Calculated properties

TlSr₂YCu₂O₇ (space group P4/mmm, No. 123); r²SCAN; hole mass (in the ab plane): 0.37 m_e
Ca2Cu3AuAs4 (space group P-4m2); r²SCAN; mean interband ε2 from 800 to 2500 nm: 20
Gd4Cu2O (space group I4/mmm); r²SCAN; log moment slope with log volume: 0.14; hydrostatic bulk modulus: 72.7 GPa
ZrPdPtIn (space group F4̄3m, No. 216); r²SCAN; colour CIELAB (L*): 70; colour CIELAB (a*): -4; colour CIELAB (b*): 8; colour CIELAB (C*): 9
CaLa₆Se₈ (space group Fm3̄m, No. 225); r2SCAN+rVV10; states at the Fermi level per eV per atom of its element (Ca 3d): 0.069; states at the Fermi level per eV per atom of its element (La 5d): 0.53; states at the Fermi level per eV per atom of its element (La 4f): 0.12; states at the Fermi level per eV per atom of its element (Se 4p): 0.036
Ti4WRh3 (space group P4/mmm); r²SCAN; shear modulus: 47.1 GPa; Young's modulus: 131 GPa; Poisson ratio: 0.39; density: 9.45 g/cm³; hydrostatic bulk modulus: 202 GPa; universal anisotropy index: 3.6
K₂VH₂F₈ (space group P2₁/c, No. 14); r2SCAN+U; distance to the next valence band of its spin: 0.00 eV; distance to the valence top of the other spin: 2.59 eV
La₂ZrPt₄Ga₃ (space group P4̄m2, No. 115); r²SCAN; field gradient Vzz (La): 6.53 ×10²¹ V/m²; field gradient's asymmetry (La): 0.34; quadrupole coupling size (La): 32.5 MHz; highest NQR line (La): 6.89 MHz; field gradient Vzz (Zr): 6.90 ×10²¹ V/m²; field gradient's asymmetry (Zr): 0.00
La₄Cu₄O₄SeS₃ (space group P4mm, No. 99); r2SCAN shifted to the HSE06 gap; refractive index at long wavelengths: 2.49; electronic permittivity: 6.19; refractive index at 589 nm: 2.63; birefringence at long wavelengths: 0.107; birefringence at 589 nm: 0.145; Abbe number: 13
CoNiIr (space group Imm2, No. 44); r²SCAN; mean Bader charge (Co): 0.40 e; mean Bader charge (Ni): 0.15 e; mean Bader charge (Ir): -0.55 e
NaLi3SiO4 (space group I41/a); r²SCAN; mean Bader basin volume (Na): 8.6 Å³; mean Bader basin volume (Li): 3.0 Å³; mean Bader basin volume (Si): 2.8 Å³; mean Bader basin volume (O): 17.6 Å³
Y2Ir2In (space group Immm); r²SCAN; calculated band gap with spin-orbit coupling: 0.00 eV
SbTeCl (space group P63mc); r2SCAN+rVV10; mean electron effective mass: 0.21 electron masses
LaSc₃Se₆ (space group P2₁/m, No. 11); r²SCAN; mean electron effective mass: 0.85 electron masses
La₂S₃ (space group R3̄c, No. 167); r2SCAN+rVV10; electron mass (in the ab plane): 1.4 m_e; electron mass (along c): 2.1 m_e
ThFe₄As₁₂ (space group Im3̄, No. 204); r²SCAN; band centre from the valence band top (filled shells, As 4s): -11.03 eV; electrons per atom (filled shells, As 4p): 3.3; band centre from the valence band top (filled shells, As 4p): -3.62 eV
Ba₃Cr₂TaO₉ (space group Ama2, No. 40); r2SCAN+U; gap slope with pressure: -3.6 meV/GPa; calculated gap slope with log volume: 0.54 eV; calculated least direct gap slope with log volume: 0.53 eV; log moment slope with log volume: 0.36; hydrostatic bulk modulus: 148 GPa
SrSi(BO3)2 (space group R-3); r²SCAN; quadrupole coupling size (O): 5.21 MHz; highest NQR line (O): 1.41 MHz
CsTl₂MnI₈ (space group P2/m, No. 10); r2SCAN+U+rVV10; sizes of spin moments (with spin-orbit coupling, Mn): 4.53 μB; net spin moment (with spin-orbit coupling): 4.94 μB per formula unit
C₁₆H₂₄N₂NiO₁₄S₂ (space group P1̄, No. 2); r2SCAN+rVV10 shifted to the HSE06 gap; calculated onset above band gap: 0.28 eV; onset of direct absorption at 10 per μm: 2.58 eV; direct absorption at 589 nm: 0.00 per μm; efficiency of an ideal solar cell 0.5 μm thick by direct absorption: 13.4 %
Zn2Ga (space group I4/mmm); r²SCAN (remark: elastically unstable); elastic constant (C11): 60.5 GPa; elastic constant (C12): 79.8 GPa; elastic constant (C13): 37.3 GPa; elastic constant (C33): 287 GPa; elastic constant (C44): 48.5 GPa; elastic constant (C66): 13.4 GPa
Cu2NiO4 (space group C2/c); HSE; calculated band gap: 1.6 eV
Tl₃In₂Br₆ (space group C2/m, No. 12); r2SCAN+rVV10; interband ε2 (0.5 eV): 0.00; interband ε2 (0.75 eV): 0.00; interband ε2 (1 eV): 0.00; interband ε2 (1.25 eV): 0.00; interband ε2 (1.5 eV): 0.02; interband ε2 (2 eV): 2.3
ScRuSn (space group P4/nmm, No. 129); r²SCAN; colour CIELAB (L*): 71; colour CIELAB (a*): 2; colour CIELAB (b*): -7; colour CIELAB (C*): 7
C₂₄H₂₄O₁₈Yb₂ (space group P1̄, No. 2); r2SCAN+rVV10; nearest neighbours (H–O): 0.97 Å; nearest neighbours (H–C): 1.08 Å; nearest neighbours (C–O): 1.26 Å; nearest neighbours (C–C): 1.38 Å; nearest neighbours (Yb–O): 2.23 Å
Y₂MnS₄ (space group Fd3̄m, No. 227); r²SCAN; mean electron effective mass: 0.56 electron masses
FeZn₅ (space group Cmmm, No. 65); r²SCAN; plasma frequency: 4.53 eV; rms Fermi velocity: 6.43 ×10⁵ m/s; resistivity times mean free path: 17.7 ×10⁻¹⁶ Ω m²; lowest plasma frequency: 2.11 eV; highest plasma frequency: 5.36 eV; resistivity times mean free path along best axis: 13.2 ×10⁻¹⁶ Ω m²
Y₂Rh₄Zn₂B (space group I4/mmm, No. 139); r²SCAN; states at the Fermi level: 0.44 per eV per atom
LaSeF (space group P6₃/mmc, No. 194); r2SCAN shifted to the HSE06 gap; refractive index at 589 nm (across c): 2.47; refractive index at 589 nm (along c): 2.58
Ba₂MnTaS₆ (space group Fm3̄m, No. 225); r²SCAN; nearest neighbours (Ta–S): 2.42 Å; nearest neighbours (Mn–S): 2.43 Å; nearest neighbours (Ba–S): 3.43 Å
Ca3Si2 (space group P4/mbm); r²SCAN; log moment slope with log volume: 0.29; hydrostatic bulk modulus: 44.2 GPa
Y₂IrTe (space group R3m, No. 160); r2SCAN+rVV10; formation energy: -1.1 eV per atom